formula  space group  method  result  measured
V2WSe4S2  P3m1  r²SCAN+rVV10 shifted to the HSE06 gap  refractive index at 589 nm (across c) 3.97; refractive index at 589 nm (along c) 2.99  -
BaLa4Si3O13  P63  r²SCAN shifted to the HSE06 gap  refractive index at 589 nm (across c) 1.85; refractive index at 589 nm (along c) 1.83  -
rhombohedral NiMnF$_{6}$  R$\bar{3}$, rhombohedral  r²SCAN+U shifted to the HSE06 gap  refractive index at 589 nm (across c) 1.78; refractive index at 589 nm (along c) 1.81  -
triclinic RbNpH$_{2}$Cl$_{8}$  P$\bar{1}$, triclinic  r²SCAN+rVV10 shifted to the HSE06 gap  refractive index at 589 nm (at 41° from b) 1.75; refractive index at 589 nm (at 40° from c) 1.79; refractive index at 589 nm (at 48° from a) 1.82  -
orthorhombic Si  Pbam, orthorhombic  r²SCAN shifted to the HSE06 gap  refractive index at 589 nm (along a) 4.08; refractive index at 589 nm (along b) 3.85; refractive index at 589 nm (along c) 3.80  Si (Fd-3m): refractive index 3.5 (at 1300 nm); Si (diamond, Fd-3m): refractive index 3.4975 (at 1350 nm)
monoclinic GdSiO$_{3}$(OH)  P2$_{1}$/c, monoclinic  r²SCAN shifted to the HSE06 gap  refractive index at 589 nm (nearly perpendicular to the bc plane) 1.70; refractive index at 589 nm (at 8° from c) 1.73; refractive index at 589 nm (along b) 1.75  -
orthorhombic Rb$_{2}$FeTe$_{2}$  Ibam, orthorhombic  r²SCAN+rVV10 shifted to the HSE06 gap  refractive index at 589 nm (along a) 2.18; refractive index at 589 nm (along b) 2.20; refractive index at 589 nm (along c) 3.48  -
CsRb2Mo3F12  R-3m  r²SCAN+U shifted to the HSE06 gap  refractive index at 589 nm (across c) 1.53; refractive index at 589 nm (along c) 1.57  -
hexagonal WSe$_{2}$  P$\bar{6}$m2, hexagonal  r²SCAN shifted to the HSE06 gap with spin–orbit coupling  refractive index at 589 nm (across c) 4.19; refractive index at 589 nm (along c) 2.94  WSe2 (2H, P63/mmc): refractive index 4.35 (single crystal, in the basal plane, 298 K, long-wavelength limit, interference fringes); WSe2 (P63/mmc): refractive index 4.5
triclinic TlAg$_{2}$(CO$_{3}$)$_{2}$  P$\bar{1}$, triclinic  r²SCAN shifted to the HSE06 gap  refractive index at 589 nm (at 12° from a) 0.99; refractive index at 589 nm (at 22° from c) 1.35; refractive index at 589 nm (at 58° from b) 1.89  -
tetragonal CoAsO$_{4}$  I4$_{1}$md, tetragonal  r²SCAN+U shifted to the HSE06 gap  refractive index at 589 nm (across c) 2.26; refractive index at 589 nm (along c) 2.44  -
trigonal SrSnF$_{6}$  P312, trigonal  r²SCAN shifted to the HSE06 gap  refractive index at 589 nm (across c) 1.40; refractive index at 589 nm (along c) 1.41  -